The V_In⁰ defect (site 2 of 2) in ordered In₀.₆Al₀.₄N (R-3m) (40-atom cell) was studied in r2SCAN meta-GGA, where its mean outward displacement of first-shell atoms from the defect site equals 0.099 Å and its maximum atomic displacement in the host lattice equals 0.137 Å.
The V_Pt⁰ defect (5-fold site) in Zr₂RuPt₃Si₄ (P-4m2) (30-atom cell) was studied in r2SCAN meta-GGA, where its mean outward displacement of first-shell atoms from the defect site equals -0.190 Å and its maximum atomic displacement in the host lattice equals 0.219 Å.
Within r2SCAN meta-GGA, a neutral Pd-on-Fe antisite (site 4 of 4) in Fe15Pd (Pm-3m) (32-atom cell) (remark: doubtful: the result may have an error that comes from the set-up or the analysis) is found to have a mean outward displacement of first-shell atoms from the defect site of 0.032 Å.
The V_Ge⁰ defect (site 2 of 2) in ordered Sn₀.₀₆₂₅Ge₀.₁₂₅Si₀.₈₁₂₅ (P-42m) (32-atom cell) was studied in DFT (PBEsol), where its mean outward displacement of first-shell atoms from the defect site equals -0.148 Å and its maximum atomic displacement in the host lattice equals 0.172 Å.
The V_Si⁰ defect in TiCuGeSi (P4/nmm) (32-atom cell) was studied in r2SCAN meta-GGA, where its mean outward displacement of first-shell atoms from the defect site equals 0.028 Å and its maximum atomic displacement in the host lattice equals 0.077 Å.
Within r2SCAN meta-GGA, a neutral As-on-In antisite (site 2 of 4) in In4GaAl2As7 (R3m) (42-atom cell) is found to have a mean outward displacement of first-shell atoms from the defect site of -0.005 Å and a maximum atomic displacement in the host lattice of 0.067 Å.
A neutral Ga-on-Ir antisite (5-fold site) in Y2Ir3GaSi4 (P-4m2) (30-atom cell) was studied in r2SCAN meta-GGA, where its mean outward displacement of first-shell atoms from the defect site equals 0.052 Å and its maximum atomic displacement in the host lattice equals 0.291 Å.
A neutral Fe vacancy in Fe2Al3 (I4/mmm) (25-atom cell) was studied in r2SCAN meta-GGA, where its mean outward displacement of first-shell atoms from the defect site equals -0.068 Å and its maximum atomic displacement in the host lattice equals 0.141 Å.
Within r2SCAN meta-GGA, the V_Cu⁰ defect in Pd₃AgCu₂ (P4/mmm) (24-atom cell) is found to have a mean outward displacement of first-shell atoms from the defect site of -0.070 Å and a maximum atomic displacement in the host lattice of 0.080 Å.
Within DFT (PBEsol), the In_Ti⁰ defect in InMnTiS₃ (Cmcm) (36-atom cell) (remark: not the ground state) is found to have a mean outward displacement of first-shell atoms from the defect site of 0.108 Å and a maximum atomic displacement in the host lattice of 0.140 Å.
Within r2SCAN meta-GGA, a neutral Pd-on-La antisite (next to 8 Cu and 4 Pd) in La2PdCu3 (Fmmm) (36-atom cell) is found to have a mean outward displacement of first-shell atoms from the defect site of -0.143 Å and a maximum atomic displacement in the host lattice of 0.695 Å.
Within r2SCAN meta-GGA, a neutral Se vacancy in LaSnSe (I4/mmm) (30-atom cell) is found to have a mean outward displacement of first-shell atoms from the defect site of 0.206 Å and a maximum atomic displacement in the host lattice of 0.314 Å.